DFT results

Pd6ZrCa (#123)
functional: r²SCAN
Re εr at 633 nm wavelength: 22
absorptive part ε2 of the complex permittivity for 633 nm light: 30

Y2SbS (#166)
functional: r²SCAN+rVV10
Re εr at 633 nm wavelength: 3.6
absorptive part ε2 of the complex permittivity for 633 nm light: 6.4

Zn15Au4Ag (#123)
functional: r²SCAN
Re εr at 633 nm wavelength: -29
absorptive part ε2 of the complex permittivity for 633 nm light: 16

Hf3Mn (Immm)
functional: r²SCAN
Re εr at 633 nm wavelength: 7.3
absorptive part ε2 of the complex permittivity for 633 nm light: 23

AlTa3C (#63)
functional: r²SCAN
Re εr at 633 nm wavelength: 3.4
absorptive part ε2 of the complex permittivity for 633 nm light: 21

PtRuY2 (#123)
functional: r²SCAN
Re εr at 633 nm wavelength: -4.4
absorptive part ε2 of the complex permittivity for 633 nm light: 16

Au3SrSi2 (#12)
functional: r²SCAN
Re εr at 633 nm wavelength: -5.5
absorptive part ε2 of the complex permittivity for 633 nm light: 15

In8IrY2 (#123)
functional: r²SCAN
Re εr at 633 nm wavelength: -3.9
absorptive part ε2 of the complex permittivity for 633 nm light: 26

Ir2RhZr4 (#166)
functional: r²SCAN
Re εr at 633 nm wavelength: -1.0
absorptive part ε2 of the complex permittivity for 633 nm light: 17

LaMgNiIn3 (Pmma)
functional: r²SCAN
Re εr at 633 nm wavelength: -7.9
absorptive part ε2 of the complex permittivity for 633 nm light: 28

Ni3Ca3Si2 (#62)
functional: r²SCAN
Re εr at 633 nm wavelength: -6.3
absorptive part ε2 of the complex permittivity for 633 nm light: 12

Ag7Pd5 (#12)
functional: r²SCAN
Re εr at 633 nm wavelength: -6.2
absorptive part ε2 of the complex permittivity for 633 nm light: 15